Computed values

Within r2SCAN, an O atom (neighbours Ga at 1.85 Å (which has 4 O), Zn at 2.10 Å (4 O), Zn at 2.14 Å (5 O), In at 2.22 Å (4 O); 2.32 Å from the defect) at an O vacancy (charge 0; the missing O was bonded to 2 In, 1 Ga and 1 Zn; nearest metals In at 2.0 Å, In at 2.1 Å, Ga at 2.4 Å, Zn at 2.4 Å and In at 3.2 Å) in amorphous InGaZnO₄ (a-InGaZnO₄) (remark: not checked against measurements; a learned potential made the glass; with the core hole its sign may differ) is found to have an initial-state O 1s binding-energy shift (relative to its element's mean in the defect-free film) of 0.40 eV and an initial-state O 1s binding-energy shift (relative to the same atom without the defect) of 0.58 eV.